Crystal & Symmetry & System & Theory & Remark & Result \\
\hline
Pt2InS3 & P-3m1 & Cd substituting for In, 25% Cd & HSEsol & - & density of states within about 0.4 eV of the Fermi level 0.163 states/eV per atom \\
TlNiGaF6 & P312 & - & r2SCAN & doubtful & hole mass (harmonic mean over directions) 6.860 m_e \\
GaAlCl4 & P21/c & (001) surface, 4.7 Å film & PBEsol & - & ionization energy 7.0 eV \\
MgMoN2 & P63/mmc & Pt substituting for Mg, 1 in 8 & r2SCAN & - & lattice constant a 2.917 Å; lattice constant c 10.65 Å; mean distance from the doped site to its 6 nearest neighbours 2.216 Å; change in volume per atom 1.650 % \\
BaEu2NiO5 & Immm & (100) surface, 3.8 Å film & HSE06 & - & magnetic moment 1.6 μB per atom \\
BaCa2Au2 & Cmc2_1, no. 36 & (010) surface plane, 14.6 Å thick & r²SCAN+SOC & - & work function 2.7 eV \\
Al2Si2O7 & P2_1/c, no. 14 & neutral Al vacancy, 44-atom host supercell & r2SCAN & - & net spin moment of the cell 3 μB; largest spin moment on one atom 0.663 μB \\
AgCu19 & P-1, no. 2 & neutral Cu vacancy (site 9 of 10), 40-atom host supercell & HSE12s & - & density of states within about 0.4 eV of the Fermi level 0.220 states/eV per atom \\
MgYNiCu & F-43m, no. 216 & neutral Cu vacancy, 32-atom cell, chemical potentials of the pure elements & rMS-RPBEl & doubtful: it includes the strain energy of another functional's geometry & formation energy 0.2 eV \\
CdAl4SbAs2PSe & Pm, no. 6 & - & HSE06 & - & calculated band gap 1.5 eV \\
ordered K2.5Li0.5As & R-3m, no. 166 & - & PBEsol & - & density 2.298 g/cm³; mean distance to the nearest neighbour 3.059 Å; lattice constant a 5.662 Å; lattice constant c 27.51 Å; mean distance from As to its nearest neighbour 2.459 Å \\
ordered Cd0.2Zn0.8S0.4Te0.6 & R3m, no. 160 & (11-20) surface plane, 6.2 Å thick & PET-OMAD-S (machine-learned potential) & - & surface energy 0.3 J/m² \\
Ba2CaTaO6 & C2/m, no. 12 & (010) surface plane, 8.9 Å thick & HISS & doubtful: it includes the strain energy of another functional's geometry & surface energy 1.1 J/m² \\
ordered Rb2Se0.5Te0.5 & R-3m, no. 166 & (11-20) surface plane, 11.6 Å thick & LDA & - & ionization energy 3.5 eV \\
PdAgF4 & - & (100)-cut slab, film thickness ca. 11 Å, Miller indices {110} in the underlying tetragonal lattice, Br substitution at the outermost F positions & HSE06 & - & work function 5.8 eV \\
Co4Pd2Ni & R3m, no. 160 & (11-20) surface plane, 5.1 Å thick & r2SCAN & - & magnetic moment 1.3 μB per atom \\
ordered YSc0.75In0.25N2 & P2/m, no. 10 & neutral Sc vacancy (site 1 of 2), 32-atom cell, chemical potentials of the pure elements & HSE06 & doubtful: it includes the strain energy of another functional's geometry & formation energy 11.0 eV \\
PtAgCu2 & I4/mmm, no. 139 & (100) surface plane, 6.0 Å thick & HSE06 & doubtful: it includes the strain energy of another functional's geometry & surface energy 1.4 J/m² \\
RuNiAl12 & Amm2, no. 38 & neutral Al vacancy (next to 9 Al, 1 Ni and 1 Ru), 28-atom cell, chemical potentials of the pure elements & r2SCAN & doubtful: a label or description may not fit the structure that was computed & formation energy -0.1 eV \\
Fe6BGe2 & P-62m & - & PBEsol & - & density of states within about 0.4 eV of the Fermi level 0.682 states/eV per atom; spin polarisation near the Fermi level -45.52 %; largest spin moment on one atom 2.252 μB; magnetocrystalline anisotropy (positive for an easy axis) 0.007 meV/atom; magnetocrystalline anisotropy per volume (positive for an easy axis) 0.103 MJ/m³; orbital moment of the most magnetic element 0.050 μB \\
portlandite (CaH2O2) & - & - & HSE06 & - & calculated widest gap near the Fermi level 6.034 eV; calculated gap between filled and empty levels 6.034 eV \\
WMo2VSe8 & Pmm2 & - & rVV10 & - & density of states within about 0.4 eV of the Fermi level 0.383 states/eV per atom \\
ordered Hf0.5Zr0.25Ti0.25S2 & P1, no. 1 & N replacing S (site 8 of 8), 1/16 substitution & BEEF-vdW & doubtful: it includes the strain energy of another functional's geometry & substitution energy 1.7 eV \\
TaTi3C4 & Pm-3m & - & LAK & - & density of states within about 0.4 eV of the Fermi level 0.224 states/eV per atom \\